DFT results

r2SCAN gives monoclinic SnHgCu2TeS3 [Cm] a S 3p partial density of states at the Fermi level per eV per S atom of 0.004.
r2SCAN shifted to the HSE06 gap predicts that trigonal Rb2SeO3 [P321] has a n_∞ of 1.64, an optical permittivity ε_opt of 2.68, a real part of the complex refractive index at 589 nm of 1.66, a birefringence in the long-wavelength limit of 0.085, a birefringence Δn at 589 nm of 0.091 and a V_d of 42.
r2SCAN gives rhombohedral intermetallic TaCo3 [R-3m] a normalized volume derivative of the magnetic moment, (V/M)(dM/dV) of 1.39 and a bulk modulus of 253 GPa.
HSE06 gives monoclinic Na2InUCl8 (sodium indium uranium chloride) [P2/m] a calculated VBM–CBM gap of 1.47 eV.
r2SCAN gives orthorhombic intermetallic LaNi6Zn6 [Immm] an electronic DOS at the Fermi energy of 0.48 per eV per atom.
r2SCAN predicts that monoclinic intermetallic La2RuZn6 [C2/m] (remark: metallic, and in good metals electrons carry most of the heat) has a ratio of bulk to shear moduli (K/G) of 2.87, a compressional wave velocity of 3.60 km/s, a transverse sound velocity of 1.76 km/s, a Debye velocity of 1.97 km/s, a Debye temperature T_D of 219 K and a lower limit of lattice thermal conductivity of 0.55 W/mK.
r2SCAN predicts that orthorhombic intermetallic ScMg5In2 [Amm2] has an ε_2^inter(3 eV) of 14 and an ε_2^inter(5 eV) of 2.5.
r2SCAN predicts that L21 InAu2La has an ε_2^inter(0.5 eV) of 81, an ε_2^inter(0.75 eV) of 59, an ε_2^inter(1 eV) of 42, an ε_2^inter(1.25 eV) of 28, an ε_2^inter(1.5 eV) of 10 and an ε_2^inter(2 eV) of 7.1.